Calculated properties

Task: estimate the r²SCAN-D4//ωB97X-D3(BJ) result for the gas-phase dissociative electron attachment e⁻ + BMe2(NiPr2) → BMe(NiPr2) + CH3⁻ (remark: not checked against measurements).
Answer: thermodynamic threshold energy at 0 K 3.97 eV

Q: What does PBE0-D3(BJ)//ωB97X-D3(BJ) give for the gas-phase ion-pair formation e⁻ + P(NH2)(NHtBu)2 → P(NHtBu)2⁺ + NH2⁻ + e⁻ (remark: not checked against measurements)?
A: The thermodynamic threshold energy at 0 K is 7.97 eV.